| Crystal | Symmetry | Case | Theory | Surface energy of the lowest termination of (100) at the Rb-rich limit [J/m²] | Work function of the lowest termination of (100) at the Rb-rich limit [eV] |
|---|---|---|---|---|---|
| RbNb2O4 | Amm2 | face: (1 0 0), rich: Rb | r2SCAN | 0.41 | 1.38 |